The band of the umbrella of CH3 bonded to Si (one mode per cell) at the reacting site after the step SiH3CH3(g) → SiH2CH3* + H* (at two bonded surface atoms (bare Si and bare Si)) on Si(110) covered with hydrogen except at the reacting site (cell covering 1.3 square nanometres) was studied in rev-vdW-DF2 (remark: the product may have lower forms), where its harmonic frequency equals 1234 1/cm.

The band of the antisymmetric N-C stretch of CH3 bonded to N (mixed with the rock of CH3 bonded to N; one mode per cell) at the reacting site before the step O-H* + O-Hf(C5H5)(NMe2)2* → (O)2Hf(C5H5)(NMe2)* + HNMe2 (earlier: HfCp(NMe2)3 binds at O-H and loses NMe2 as HNMe2) on a-SiO2 terminated by OH at an areal density of 4.1 nm⁻² (cell covering 1.5 square nanometres) was studied in rev-vdW-DF2 (remark: such values missed their lab check in r2SCAN+rVV10; one small patch, and a learned potential made the glass), where its harmonic frequency equals 1135 1/cm.